DFT results

When amorphous NbN with one Nb atom replaced by Sb (unweighted average over sites) is calculated with DFT (r2SCAN) (remark: not checked against measurements; a learned potential made the glass; some hops end in hardly any well; sites were chosen for an easy hop of the host's atom), the barrier to hop into a neighbouring Nb vacancy is 0.71 eV and the activation energy of the vacancy hop relative to Nb's own (barrier difference less binding) is -1.25 eV.

When the equilibrium [WO3(OH)]⁻ + C3H6O3 ⇌ [WO2(C3H4O3)(OH)(H2O)]⁻ in aqueous solution (ligand, in any protonation state: L-lactate) is calculated with ωB97M-V/C-PCM//B3LYP-D4 with no outer waters (remark: not checked against measurements, and ωB97M-V/SMD's mean absolute error on binding constants is 9.3 log units), the log10 of the equilibrium constant at 25 °C is 7.7.

When a Ge dangling bond backed by two Si and one Ge near the interface of SiO2 on relaxed Si0.75Ge0.25(001) (1.4 Å into the Si0.75Ge0.25 from interface 1, total charge 0, reaction: Ge• + HF → Ge-F + H) is calculated with r2SCAN+rVV10 (remark: one path at one site in one model; not checked against measurements), the reaction energy from separated reactants to separated products is 1.25 eV.

We ran rev-vdW-DF2 on SiH2Cl2 adsorbed on Si-terminated NbSi2(10-12) precovered with 16.9 Nb per nm² (1.53 nm² cell) (remark: the surface itself rearranges; an adsorbed state may be short-lived; it may split as it lands; the layer has a lower arrangement that the search missed; the layer is metastable) and found that its shortest bond from adsorbate Cl to surface Nb is 2.58 Å, its shortest bond from adsorbate Si to surface Nb is 2.50 Å, its shortest bond from adsorbate H to surface Nb is 1.97 Å, its longest Cl-Si bond length within the adsorbate is 2.32 Å and its longest Si-H bond length within the adsorbate is 1.64 Å.